DFT results

r2SCAN+rVV10//rev-vdW-DF2 predicts that C2H5(ads) → CH3CH(ads) + H(ads) on Si-terminated IrSi(011) (axes b < a < c) (remark: not checked against measurements) has a reaction energy at infinite separation of the adsorbed species of 0.34 eV.

HSE06 on r2SCAN geometries gives a Zn atom (bonded to 4 O; 3.44 Å from the defect) at an O vacancy holding two H (charge +2; as one H on metal and a hydroxyl; the missing O was bonded to 2 In and 2 Zn; nearest metals Zn at 1.9 Å, In at 2.0 Å, In at 2.3 Å, Zn at 3.0 Å and Zn at 3.5 Å) in amorphous In-Zn oxide (In:Zn = 1:2) (remark: such values missed their lab check; a learned potential made the glass; the sign means little, as η is near 1) a zinc-67 quadrupolar coupling C_Q of -7.5 MHz.

DFT (r2SCAN) gives the •Ge≡Ge3 defect near the GeO2/Ge(001) interface (0.9 Å into the Ge from interface 1, total charge +1, reaction: Ge-H + H on an anion → bare Ge + H2) (remark: one path at one site in one model; a lower spin state wasn't relaxed; not checked against measurements) an activation barrier in the forward direction of 1.24 eV.

DD-PBE0 on HSE06 geometries predicts that substitutional Si on the N site (Si_N) in w-AlN (charge state +2, total spin 3/2, approximate point group C3v) (remark: such values missed their lab check; not corrected for spin contamination; values under 150 MHz may be the supercell's) has an electron spin dipole-dipole part of the fine-structure parameter D of -75 MHz and a spin-spin ZFS parameter abs(ESS) of 0.00 MHz.

ωB97M-V/SMD//B3LYP-D4 with no outer waters gives [Hf(C2H5NO2)(OH)4(H2O)]⁰(aq) (distorted octahedral, singlet, ligand bound by 1 carboxyl O, protonated at amine N; ligand, in any protonation state: glycinate) a HOMO energy of -10.419 eV, an E_LUMO (possibly a diffuse state) of 0.645 eV, a ΔE_solv (continuum model) of -256.2 kJ/mol and a dipole moment μ of 20.06 D.

PBEsol on HSE06 geometries gives a Si dangling bond (backed by three Si, a model of the Pb1 centre) (charge -1; 0.5 Å into the Si from the interface; nearest its centre are Si at 0.0 Å, Si at 2.4 Å and Si at 2.4 Å) in a stack of model structure 4 for the SiO2-on-Si(001) system (remark: atoms' shifts narrowly missed their lab check; one small model of the interface) an initial-state O 1s core-electron binding energy shift (ΔCEBE) induced by the defect on one atom lying 3.5 Å from its centre, the 2nd of 3 classes at that radius from highest to lowest value of -0.49 eV, an initial-state ΔBE(O 1s) due to the defect (single atom, highest ΔBE of 3 site types 3.5 Å from defect center) of -0.31 eV, a defect-induced ΔEB(Si 2p) (initial state, averaged over 2 atoms 3.8 Å from the defect center, lower of 2 distinct values there) of -0.38 eV, a defect-induced Si 2p XPS binding energy shift in the initial-state approximation for the one atom of the higher-valued of 2 types located 3.8 Å from the center of the defect of -0.30 eV, a Si 2p ΔBE due to the defect (initial state, single atom, r = 3.9 Å from the defect centre) of -0.39 eV and a Si 2p ΔBE due to the defect (initial state, single atom, r = 4.0 Å from the defect centre) of -0.33 eV.

CCSD(T)//ωB97X-D3(BJ) predicts that the electron-induced dipolar dissociation of gaseous GeH3(OH) into GeH3⁺ and OH⁻ (remark: not checked against measurements) has a minimum energy thermochemically required for the reaction at 0 K of 10.47 eV.

DFT (r2SCAN) predicts that interstitial O in a non-crystalline In-Ga-Zn mixed oxide (In:Ga:Zn = 3:1:1 by moles of metal) (charge state -1, O–In bond lengths 2.05, 2.11 and 2.16 Å) (remark: a learned potential made the glass; a lower form of another sort isn't counted) has a Bader charge on that O atom of -1.27 e.

DFT (PBEsol) predicts that wurtzite Al0.67Sc0.33N with 8.33% Y on the cation sublattice (zero stress, single Al28Sc16Y4N48 SQS, homogeneous polarization switching via the nonpolar h-BN-like phase) has a half of the polarisation reversal 2P_s along the c-axis of 98.6 μC cm⁻².

r2SCAN+rVV10//rev-vdW-DF2 predicts that the reaction AlHF2* → AlF2* + H* on Ir(111) (remark: the same calculation in rev-vdW-DF2 missed its lab check; no saddle was found on the path) has an Ea,app along the proposed path (gas-phase reactant as reference) of -2.89 eV.

a collision-limit estimate on r2SCAN-D4//PBE0-D3(BJ) gives the gas-phase reaction GaH2(nPr) → GaH2 + nPr (remark: not checked against measurements) an upper limit of log10 k∞ (k∞ in s⁻¹) at 200 °C of -11.7, an upper limit of log10 k∞ (k∞ in s⁻¹) at 300 °C of -6.4 and an upper limit of log10 k∞ (k∞ in s⁻¹) at 400 °C of -2.7.

DFT (r2SCAN) predicts that V_O with added H near the a-HfO2/a-In3GaZn2O8 interface (2.9 angstroms inside the In3GaZn2O8 (amorphous) from interface 1) (remark: one site in one model; one charge is only metastable; the glass itself may hold the carrier; the passivant doesn't stay bonded at the defect; includes a wider rearrangement of the stack; its depth differs with its charge; the same calculation in HSE06 missed its lab check) has a (+3/+1) charge transition level above the a-In3GaZn2O8 VBM of 1.67 eV.

PBE0-D3(BJ)/SMD//B3LYP-D4 gives the aqueous cleavage of the In-N bond of [In(OH)3-NH2]⁻ (a cluster model of InN in an alkali) by H2O2 (keeping its O-O bond) (3 additional explicit waters, etchant concentration 1 mol/L, via initial coordination of the entering group to the metal) (remark: this method missed its lab check; the change with temperature is unreliable; the metal has fewer neighbors than in many solids, so may react far more easily than its film; the metal may hold too few waters; ωB97M-V's barriers on metals are below measured ones) a log10 of the per-bond transition state theory rate in s⁻¹ at 80 °C in 1 M etchant of 7.9.

PBEsol on r2SCAN+rVV10 geometries predicts that a shorted metal-ferroelectric-metal structure of Pca2_1 Hf0.5Zr0.5O2(111) with Ru(0001) as top and bottom electrodes (6 cation planes thick, ordered alloy, hcp Ru strained to fit the film, abrupt single-domain model, polarization counted from cubic fluorite, with 1 O added for each outermost cation at its top interface, polarized away from the top interface) (remark: the same calculation in HSE06 missed its lab check) has an electron SBH at the interface on the tail side of the polarization vector of 2.25 eV, a Φn (P pointing toward the interface) of 1.77 eV, a hole Schottky barrier height with polarization pointing away from the interface of 1.71 eV and a hole barrier height for polarization directed toward the interface of 2.18 eV.

HSE06 on r2SCAN geometries gives a Zn atom (bonded to 3 O; 3.61 Å from the defect) at an O vacancy (charge +2; the missing O was bonded to 2 In and 2 Zn; nearest metals In at 2.0 Å, Zn at 2.4 Å, In at 2.7 Å, Zn at 2.8 Å and In at 3.4 Å) in amorphous mixed oxide of indium, gallium and zinc in the atomic proportions 4:1:1 (remark: such values missed their lab check; a learned potential made the glass; includes a lasting rearrangement of the glass) a zinc-67 quadrupolar coupling C_Q of 56.3 MHz.

ωB97M-V//ωB97X-D3(BJ) predicts that H⁺ fragment ion production via e⁻ + GaH2Cl → GaHCl + H⁺ + 2e⁻ in the gas phase (remark: not checked against measurements) has a minimum energy thermochemically required for the reaction at 0 K of 16.76 eV.